Simulation summary

We ran RPBE on N at the Σ5 (001) twist grain boundary in fcc Rh (1.38 solute atoms per nm²) (remark: the same calculation in r2SCAN missed its lab check) and found that its E_seg at the most stable site (reference: most stable site in bulk Rh, negative = bound) is -0.71 eV.
When a substrate-free cubic CeO2 film (Fm-3m fluorite phase, (100) orientation, 6 cation layers) (double-sided NH3 adsorption, 1 per side per 29 Å² cell) is calculated with r2SCAN+rVV10 (remark: not checked against measurements), the avg. cation Bader charge, cation layer no. 1 from surface, avg. of both faces is 2.35 e, the avg. cation Bader charge, cation layer no. 2 from surface, avg. of both faces is 2.38 e and the avg. cation Bader charge, cation layer no. 3 from surface, avg. of both faces is 2.38 e.
When HBr(ads) on W(110) is calculated with r2SCAN+rVV10//rev-vdW-DF2 (remark: the same calculation in rev-vdW-DF2 missed its lab check), the chemisorption or physisorption energy (negative if bound) is -0.53 eV.
We ran HSE06 on r2SCAN geometries on 4H-SiC (P63mc) with In on 6.25% of the C sites (3.0×10²¹ cm⁻³) (periodic array of neutral dopants, site beside 4 Si (hexagonal), at the undoped r2SCAN lattice, site symmetry 3m, no spin-orbit coupling) (remark: not checked against measurements; another form is close in energy, and other methods may prefer it) and found that its doping-induced valence band edge shift (aligned at the host cores) is -0.317 eV, its Bloch spectral weight of the VB edge is 71 %, its indium character of the valence band edge is 0.3 % and its difference in valence band edge energy between spin channels (minority minus majority) is 0.009 eV.
We ran DFT (PBEsol) on CuSe (copper selenide) [Cmcm] (r2SCAN-relaxed structure, a < b < c) and found that its areal ballistic conductance for transport normal to the (111) plane is 0.378 ×10¹⁵ S/m².
When a free-standing 0.34 nm thick (110) film of intermetallic PtAl [P213] (6-atomic-layer slab with two Al-terminated surfaces, each cleaved 0.65 Å above the underlying mixed Al–Pt layer) is calculated with PBEsol on rescaled r2SCAN geometries (remark: not checked against measurements), the energy ΔE above the bulk crystalline phase (T = 0 K) is 0.981 eV/atom and the surface excess energy based on nominal area at 0 K is 1.88 J m⁻².
We ran harmonic transition-state theory on optB88-vdW//rev-vdW-DF2 on the reaction Co(cyclo[C(CHCH3)CHCHCHCH])(EtCp)* → Co(EtCp)* + cyclo[C(CHCH3)CHCHCHCH]* on Si-terminated CoSi2(111) (remark: the same calculation in rev-vdW-DF2 missed its lab check on barriers; the saddle is mainly another motion than the bond's breaking) and found that its lg(k_fwd/s⁻¹) at 200 °C is -4.8, its lg(k_fwd/s⁻¹) at 300 °C is -1.6, its lg(k_fwd/s⁻¹) at 400 °C is 0.6 and its log10 k_b (s⁻¹ per site, unit coverages) at 300 °C is -13.2.
We ran ωB97M-V/SMD//B3LYP-D4 on the intermediate in the aqueous cleavage of the Si-C bond of Si(OH)3-CH2SiH3 (a cluster model of SiC or SiCO) by F⁻ (1 further explicit water, etchant at 1 mol/L, associative path; at this point: adduct) and found that its Wiberg index of the scissile Si–C bond to the leaving group is 0.71, its net atomic charge of the silicon centre from intrinsic atomic orbitals is 1.82 e, its IAO partial charge of the leaving carbon atom is -1.12 e and its Wiberg bond index of the newly formed Si–F bond is 0.43.
When the reaction Ti* + SiCl4(g) → [1 Si in Ti's place]* + TiCl4(g) at a top Ti atom (originally bonded to 5 O) on bare anatase TiO2(101) (1.55 nm² cell) is calculated with rev-vdW-DF2//r2SCAN+rVV10 (remark: not checked against measurements), the reaction energy of the conversion is -0.07 eV.
We ran r2SCAN meta-GGA on an O vacancy capturing one H in amorphous Ga-Zn-O (Ga:Zn = 1:1) (q = +1, H–Zn = 1.68 and 1.75 Å, nearest O at 2.79 Å from H) (remark: a learned potential made the glass; this method's wavenumbers just missed their lab check) and found that its highest H vibrational frequency in the harmonic approximation is 1438 cm⁻¹ and its q_Bader(H) is -0.44 e.
When the gas-phase dissociative ionization e⁻ + Ge(allyl)Cl3 → Ge(allyl)Cl2 + Cl⁺ + 2 e⁻ is calculated with ωB97M-V//ωB97X-D3(BJ) (remark: not checked against measurements), the 0 K thermochemical limit for the reaction is 16.95 eV.
When Cd_Ga in ZnInGaO4 (zinc indium gallium oxide) [R3m] is calculated with r2SCAN meta-GGA, the Bader charge of the Cd atom in charge state -1 is 1.27 e.
When gaseous Ir(Me-amd) (name: (N,N'-dimethylacetamidinato)iridium) is calculated with binary-encounter-Bethe (BEB) theory on Hartree-Fock orbitals with an ωB97M-V threshold (remark: not checked against measurements; Hartree-Fock's electronic state may differ from DFT's), the electron-impact ionisation rate coefficient for Maxwellian electrons at kT = 2 eV is 2.5e-15 m³/s, the electron-impact ionisation rate coefficient for Maxwellian electrons at kT = 3 eV is 1.1e-14 m³/s, the electron-impact ionisation rate coefficient for Maxwellian electrons at kT = 5 eV is 4.8e-14 m³/s and the electron-impact ionisation rate coefficient for Maxwellian electrons at kT = 10 eV is 1.9e-13 m³/s.
When a pseudomorphic Fe film on Au(100) is calculated with rev-vdW-DF2 (remark: the same calculation in r2SCAN+rVV10 missed its lab check on wetting), the per-atom energy of deposited monolayer 1 relative to the unstrained bulk metal (negative if the film wets the substrate) is 1.14 eV, the incremental formation energy per atom of layer 2 vs. unstrained bulk metal is -0.08 eV, the incremental formation energy per atom of layer 3 vs. unstrained bulk metal is 0.03 eV, the excess surface energy of the monolayer-covered substrate over the bare substrate, bulk-metal reference is 2.13 J m⁻², the −E_ads per atom for the first monolayer, relative to free atoms (positive = bound) is 3.90 eV and the subsurface burial energy of the first monolayer, per atom (negative if burial is favored) is -0.87 eV.
When V_O in ordered Hf0.5Zr0.5O2 [Pc] (polar orthorhombic phase, Hf and Zr in alternate (001) planes, charge +1, spin 1/2, on the O site with 1 Hf and 2 Zr at a mean 2.11 Å, about C1 symmetry, nucleus: O with 2 Zr at 2.11 to 2.36 Å and 2 Hf at 2.18 to 2.19 Å, 4.5 Å from the atom with the most spin) is calculated with HSE06 hybrid DFT, the principal component of A(¹⁷O) with the smallest absolute value is -6.41 MHz, the intermediate-magnitude principal value of the ¹⁷O hyperfine tensor is -6.59 MHz, the principal component of A(¹⁷O) with the largest absolute value is -18.0 MHz and the core contribution to the ¹⁷O Fermi contact term is 2.48 MHz.
When the elementary step C2H5* → C2H4* + H* on Si-terminated MoSi2(10-11) (hexagonal phase) is calculated with r2SCAN+rVV10//rev-vdW-DF2 (remark: not checked against measurements), the ΔE_rxn (species adsorbed separately) is -0.24 eV.
We ran r2SCAN+rVV10 on one Ca atom on free-standing pristine monolayer 1H-WS2 (remark: this method missed its lab check) and found that its adsorption energy at the most stable site, relative to the isolated atom (positive = bound) is 1.22 eV, its transition-state energy relative to the isolated atom, for passage through the sheet is 6.12 eV, its adsorption energy at the most stable site relative to bulk Ca, negative if more stable than the bulk is 1.02 eV and its ΔE_TS for passing through the sheet (ref. bulk Ca) is 8.36 eV.
When randomly placed Si vacancies in Ni2Si [Pnma] (6.2 per 100 lattice sites, or 19% of the Si sites) is calculated with r2SCAN on PBEsol geometries, the approximate percentage of the projected density of states at E_F on Si atoms is 5 % and the approximate percentage of the projected density of states at E_F on Ni atoms is 95 %.
When a surface Al atom (bonded to 2 F and O, and to 2 F of the adsorbate; level with the adsorbate-free surface's top heavy atom) beside reacted MoF6 (turned into F6MoO (with O from the slab, on Al)) on Al2O3 (amorphous, 7.2 surface F per nm²) (adsorption density 0.90 nm⁻²) is calculated with r2SCAN on r2SCAN+rVV10 geometries (remark: one small patch, and a learned potential made the glass; the surface is metastable, as it has a lower form; other products may be lower), the Q_Bader of Al (ground state) is 2.53 e and the Bader charge on Al in the core-hole state, including the charge of the hole is 3.05 e.
When Se_O in monoclinic HfO2 [P21/c] (O site, CN = 3 (Hf), d_avg = 2.08 Å, M = 0 μB (q = +2), 1 μB (q = +1)) is calculated with HSE06 hybrid DFT (remark: it has rearranged away from the named sites; one charge is never the lowest (negative U); the host also self-traps holes; such values missed their lab check), the free-to-bound emission linewidth at 0 K (hole capture in charge state +1) is 0.50 eV.
We ran B2GP-PLYP-D3(BJ)//ωB97X-D3(BJ) on the gas-phase dissociation Hf(EtCp)(NMe2) → Hf(EtCp) + NMe2 (remark: not checked against measurements; spin-contaminated) and found that its bond dissociation energy at 0 K is 3.98 eV.
When aniline adsorbed on bare Ge(100), with buckled dimers (p(2×2)) (coverage 0.78 per nm², intact) is calculated with r2SCAN+rVV10, the sum of the net atomic Bader charges over the adsorbate is 0.13 e and the ΔE_vac on adsorption is -0.77 eV.
When the oxidative attack of aqueous peroxyacetic acid on the Si–Ge bond of the Si(OSiH3)2(GeH3)-GeH3 cluster used to model SiGe below its native oxide (explicit solvation by 3 extra waters, 1 molar etchant, oxidation in more than one elementary step) is calculated with ωB97M-V/C-PCM//B3LYP-D4 (remark: this method missed its lab check), the Gibbs free energy of the reactant complex relative to the separated reactants at 25 °C is 34.2 kJ/mol, the Gibbs free energy of the intermediate (adduct) relative to the separated reactants at 25 °C is 83.5 kJ/mol, the Gibbs energy of the second transition state relative to the separated reactants (Ge-O forms, Si-Ge breaks, O-O breaks and 2 H transfers, 25 °C) is 95.6 kJ/mol and the free energy of the product complex with respect to the isolated reactants at 25 °C is -440.8 kJ/mol.
We ran r2SCAN-D4//ωB97X-D3(BJ) on the gas-phase reaction e + RuO → O⁺ + Ru + 2e (remark: not checked against measurements; an atom's spin-orbit lowering may be too small) and found that its 0 K thermochemical limit for the reaction is 18.93 eV.
When the gas-phase reaction V(O)Et3 → V(O)HEt2 + C2H4 is calculated with r2SCAN-D4//PBE0-D3(BJ) (remark: not checked against measurements), the reaction enthalpy at 298 K is 127.9 kJ/mol.
When a Zn atom (bonded to 3 O and 1 H; to 4 O without the defect; 1.78 Å from the defect) at an O vacancy holding one H (charge -1; as H on metal; the missing O was bonded to 1 Ga and 2 Zn; nearest metals In at 1.6 Å, In at 1.8 Å, Zn at 1.9 Å, Zn at 3.5 Å and In at 3.6 Å) in a-In–Ga–Zn–O with cation ratio In:Ga:Zn = 5:1:3 is calculated with LAK on r2SCAN geometries (remark: such values missed their lab check; a learned potential made the glass; it may ionize in a larger cell; metals trap two of the electrons, and in HSE06 such forms are almost never as stable as charge +1), the C_Q(⁶⁷Zn) is -25.5 MHz.
When a gas-phase ligand-exchange intermediate (reactants Rh(CH2CHCH2)3 + AlI3, products Rh(CH2CHCH2)2I + Al(CH2CHCH2)I2) (on the singlet surface, new bonds made with the old ones still present) is calculated with ωB97X-D3(BJ), the Al–C distance (bond formed in the reaction) is 1.98 Å and the Mayer bond order of the new Al–C bond made by the reaction is 1.02.
We ran HSE06-D3(BJ)//r2SCAN+rVV10 on the ligand transfer F* + BCl3 → Cl* + BFCl2, which hands Cl to a top Zr atom (originally bonded to 6 F; already with 2 Cl in place of as many F) on beta-ZrF4 (100) (A = 1.54 nm² per surface cell) (remark: not checked against measurements; includes a rearrangement after desorption; other bonds change too) and found that its energy change on desorption of the gaseous product is -0.74 eV.
We ran DD-PBE0 on an O vacancy filled by one H in amorphous In-Ga-Zn oxide, In:Ga:Zn atomic ratio 2:1:3 (E_F at the CBM, chemical potentials referenced to ½O2 and ½H2) (remark: a learned potential made the glass; not checked against measurements; some of its traps are shallow in r2SCAN, and may ionise in a larger cell) and found that its site-to-site standard deviation of the formation energy in charge state -1 is 0.57 eV.
We ran transition-state theory on r2SCAN+rVV10 on the reaction [C5H7O2]* + Hf(NMe2)4 → NMe2* + [C5H7O2]Hf(NMe2)3* (Hf(NMe2)4 = tetrakis(dimethylamido)hafnium) at a full inhibitor layer of acetylacetone (enol) (bound by Hacac + OH* → C5H7O2* + H2O; 2.8 per nm²), less one molecule per cell, on wurtzite CoO(0001) with 5.7 bridging OH per nm² (a model of cobalt's native oxide) (1.40 nm² cell, gas at 10 Pa) (remark: not checked against measurements; from a constrained structure, not a true saddle; the constraint may raise the top; the top lies beyond the product, and no barrier on the way was located; with estimated vibrations) and found that its log₁₀ of the Arrhenius prefactor for the surface reaction starting from the adsorbed state, in s⁻¹, at 250 °C is 9.9.
When the reaction 1/2 F2(g) → F(surface) on F/Al(100) with 25.1 F atoms nm⁻² adsorbed on the originally clean surface (A = 1.27 nm² per surface cell) is calculated with r2SCAN+rVV10 (remark: this method missed its lab check; a rebuilt layer, which a real surface needn't reach), the average reaction energy from zero to this coverage is -5.01 eV and the mean reaction energy between 18.9 nm⁻² and this coverage is -5.31 eV.
We ran ωB97M-V//ωB97X-D3(BJ) on gaseous Se2 (name: diselenium) and found that its ground-state multiplicity is 3.